DFT results

crystal, symmetry, theory, result
YPt2Al, No. 194, r2SCAN meta-GGA, unscreened plasma energy of free electrons 4.92 eV; least unscreened plasma energy over polarisations 4.37 eV; lowest plasmon 13.56 eV; plasmonic quality −ε1/ε2 at 633 nm 0.47; sunlight absorbed by an opaque piece 39 %; daylight through a 10 nm film 40 %
Rb4AgCu3F12, No. 139, r2SCAN meta-GGA, electron mass (in the ab plane) 1.4 m_e; electron mass (along c) 4.2 m_e
CaYAl, No. 194, r2SCAN meta-GGA, field gradient Vzz (Ca) 0.32 ×10²¹ V/m²; field gradient's asymmetry (Ca) 0.00; quadrupole coupling size (Ca) 0.313 MHz; highest NQR line (Ca) 0.067 MHz; field gradient Vzz (Y) -1.62 ×10²¹ V/m²; field gradient's asymmetry (Y) 0.00
La8GaAl7O24, No. 221, r2SCAN shifted to the HSE06 gap, refractive index at long wavelengths 2.04; electronic permittivity 4.18; refractive index at 589 nm 2.08; Abbe number 42; onset of direct absorption at 1 per μm 5.74 eV; calculated onset above band gap 0.90 eV
CeAu3Al7, No. 167, r2SCAN meta-GGA, "sizes of spin moments (with spin-orbit coupling, Ce) 0.94 μB"
AgPu(SO4)2, No. 12, r2SCAN+U, energy above hull 13 meV/atom; density 5.25 g/cm³
C13H14N2O6, P1, r2SCAN+rVV10, energy above hull 278 meV/atom; cohesive energy 4.88 eV/atom; density 1.52 g/cm³
Ba2ZnBi6, C2/m, r2SCAN+rVV10, interband ε2 (0.5 eV) 76; interband ε2 (0.75 eV) 60; interband ε2 (1 eV) 46; interband ε2 (1.25 eV) 35; interband ε2 (1.5 eV) 28; interband ε2 (2 eV) 20